compound  symmetry  system  method  remark  result
SrMgIrGe<sub>2</sub>  I-4m2, tetragonal  neutral iridium vacancy defect, 25-atom cell, from the pure elements  hybrid DFT (HSE06)  doubtful: it includes the strain energy of another functional's geometry  formation energy 0.98 eV
PdSnSe<sub>4</sub>  P2/m, monoclinic  isolated sheet, 2 layers  r²SCAN+D3(BJ)  -  mean distance to the nearest neighbour 2.553 Å; height between the outermost atoms 8.649 Å; mean spacing of the layers 5.639 Å